DFT results

Task: estimate the PBE result for a slab model of the (110) surface of hafnium disilicide (HfSi$_{2}$) (thickness ~11 Å, Nb replacing the outermost Hf atoms).
Answer: work function 3.74 eV

Q: What does PBE give for the (110) surface of TaTiRu2 (P4/mmm) (8.7 Å film) (remark: doubtful)?
A: The DOS within ~0.2 eV of E$_{F}$ is 0.723 states/eV per atom.

Task: estimate the PBEsol result for a slab model of the (110) surface of aluminum nitride (AlN) (thickness ~11 Å, Ga replacing the outermost Al atoms).
Answer: electron affinity 3.60 eV

Task: estimate the r2SCAN+D3(BJ) result for neutral Sn on the Se site (next to 3 Pt) in tin platinum selenide (SnPtSe$_{4}$) (P$\bar{3}$m1, no. 164) (periodic cell with 24 atoms).
Answer: mean radial shift ⟨Δr⟩ of the defect's first neighbours (negative if inward) -0.001 Å and maximum displacement of a host atom from its unrelaxed position 0.201 Å

Task: estimate the MACE-MPA-0 (machine-learned potential) result for a Nb atom occupying a Ta lattice site in tantalum titanium silicide (TaTi$_{3}$Si$_{4}$) (Pmmm, no. 47) (substituted fraction x = 1/4).
Answer: energy of substitution -0.28 eV

Task: estimate the LDA result for a (010)-oriented surface of nickel monosilicide (NiSi) (Pmmn, no. 59) (film 13.1 angstroms in thickness) (remark: doubtful: it includes the strain energy of another functional's geometry).
Answer: E$_{surf}$ 2.08 J/m²

Task: estimate the LDA result for a two-dimensional structure of In$_{2}$SbI (P6$_{3}$mc, no. 186) (N = 2 layers) (remark: doubtful).
Answer: valence band maximum below the vacuum level 4.65 eV

When bulk GaAs (cubic, F-43m) is measured, the band gap is 1.35 eV.
Q: What does HSE06@PBE give for a (10$\bar{1}$0)-oriented surface of wurtzite gallium(III) arsenide (film 6.9 angstroms in thickness)?
A: The calculated E$_{g}$^dir is 1.830 eV.